Rb2AcOsO6 [Fm-3m, no. 225] was studied in SevenNet-l3i5 (machine-learned potential), where its bulk modulus B equals 93 GPa.
Within GGA-PBEsol, Ca4FeMn2C5 [C2/m] is found to have a bulk modulus B of 80 GPa.
LaPtNi3Pd [Imma, no. 74] was studied in r²SCAN, where its bulk modulus B equals 159 GPa.
Within GGA-PBEsol, VNi2Zn [Cmmm, no. 65] is found to have a bulk modulus B of 197 GPa.
Within SevenNet-l3i5+D3(BJ) (machine-learned potential), LuScO3 [P6_3/mmc, no. 194] is found to have a bulk modulus B of 164 GPa.
Within SOGGA, ZrPd3 [I4/mmm, no. 139] is found to have a bulk modulus B of 198 GPa.
Within PET-OMat-S (machine-learned potential), LaAgMo2O8 [I-4] is found to have a bulk modulus B of 70 GPa.
Within PET-OMat-S (machine-learned potential), Y5CuTe4 [I4/m, no. 87] is found to have a bulk modulus B of 54 GPa.
Ti4Ta2MoWAl16 [Pm, no. 6] was studied in PET-OMAD-S (machine-learned potential), where its bulk modulus B equals 119 GPa.
Within GGA-PBEsol, ordered Cs0.2Rb0.8Br [Immm, no. 71] is found to have a bulk modulus B of 14 GPa.
Na3LiB4C4 [P-6m2, no. 187] was studied in GAM, where its bulk modulus B equals 137 GPa.
Within GGA-PBEsol, Y4Ir2Pd [R-3m] is found to have a bulk modulus B of 105 GPa.
Ba2Ir2AlIn7 [P2/m, no. 10] was studied in GGA-PBEsol, where its bulk modulus B equals 61 GPa.
Within GGA-PBEsol, Fe2IrRh6 [C2/m, no. 12] is found to have a bulk modulus B of 269 GPa.
LiMg3Rh4Zn4 [Cm, no. 8] was studied in PET-MAD-S 1.6 (machine-learned potential), where its bulk modulus B equals 110 GPa.
Within GGA-PBEsol, LuAlC [P21/m] is found to have a bulk modulus B of 113 GPa.